Simulation summary

Mg3In in Pmmm by DFT-r2SCAN → indium 5s density of states at the Fermi energy per eV per indium atom 0.090, indium 5p density of states at the Fermi energy per eV per indium atom 0.43
Ba3AgBi6Se13 in P21/m by r2SCAN+rVV10 → silver 4d density of states at the Fermi energy per eV per silver atom 0.60, barium 5d density of states at the Fermi energy per eV per barium atom 0.072, bismuth 6s density of states at the Fermi energy per eV per bismuth atom 0.029, bismuth 6p density of states at the Fermi energy per eV per bismuth atom 0.020, selenium 4p density of states at the Fermi energy per eV per selenium atom 0.30
YbCrF5 in C2/c by r2SCAN+U → ytterbium 5d density of states at the Fermi energy per eV per ytterbium atom 0.005, ytterbium 4f density of states at the Fermi energy per eV per ytterbium atom 5.06, chromium 3d density of states at the Fermi energy per eV per chromium atom 0.46, fluorine 2p density of states at the Fermi energy per eV per fluorine atom 0.025
YIr3Zn2 in P6/mmm by DFT-r2SCAN → yttrium 4d density of states at the Fermi energy per eV per yttrium atom 0.44, iridium 5d density of states at the Fermi energy per eV per iridium atom 1.13, zinc 3d density of states at the Fermi energy per eV per zinc atom 0.051
Ca4Pt7Ge6 in Im-3m by DFT-r2SCAN → calcium 3d density of states at the Fermi energy per eV per calcium atom 0.29, platinum 5d density of states at the Fermi energy per eV per platinum atom 0.28, germanium 4s density of states at the Fermi energy per eV per germanium atom 0.057, germanium 4p density of states at the Fermi energy per eV per germanium atom 0.42
AuScSnTe3 in Cmcm by r2SCAN+rVV10 → gold 5d density of states at the Fermi energy per eV per gold atom 0.053, scandium 3d density of states at the Fermi energy per eV per scandium atom 0.065, tin 5s density of states at the Fermi energy per eV per tin atom 0.009, tin 5p density of states at the Fermi energy per eV per tin atom 0.12, tellurium 5s density of states at the Fermi energy per eV per tellurium atom 0.001, tellurium 5p density of states at the Fermi energy per eV per tellurium atom 0.11
CePdCuGe2 in I-4m2 by DFT-r2SCAN → cerium 5d density of states at the Fermi energy per eV per cerium atom 0.50, cerium 4f density of states at the Fermi energy per eV per cerium atom 0.98, palladium 4d density of states at the Fermi energy per eV per palladium atom 0.23, copper 3d density of states at the Fermi energy per eV per copper atom 0.12, germanium 4s density of states at the Fermi energy per eV per germanium atom 0.035, germanium 4p density of states at the Fermi energy per eV per germanium atom 0.30
Ca2Au6Si in Fm-3m by DFT-r2SCAN → calcium 3d density of states at the Fermi energy per eV per calcium atom 0.26, gold 5d density of states at the Fermi energy per eV per gold atom 0.069, silicon 3p density of states at the Fermi energy per eV per silicon atom 0.39
NiCu5 in Cm by DFT-r2SCAN → nickel 3d density of states at the Fermi energy per eV per nickel atom 0.92, copper 3d density of states at the Fermi energy per eV per copper atom 0.13
MgGa2Ge in P4/mmm by DFT-r2SCAN → gallium 4s density of states at the Fermi energy per eV per gallium atom 0.14, gallium 4p density of states at the Fermi energy per eV per gallium atom 0.26, germanium 4s density of states at the Fermi energy per eV per germanium atom 0.074, germanium 4p density of states at the Fermi energy per eV per germanium atom 0.45
Y3Ni3Al8 in C2/m by DFT-r2SCAN → yttrium 4d density of states at the Fermi energy per eV per yttrium atom 0.61, nickel 3d density of states at the Fermi energy per eV per nickel atom 0.40, aluminum 3p density of states at the Fermi energy per eV per aluminum atom 0.25
Mn3B in Cmcm by DFT-r2SCAN → manganese 3d density of states at the Fermi energy per eV per manganese atom 0.25, boron 2p density of states at the Fermi energy per eV per boron atom 0.069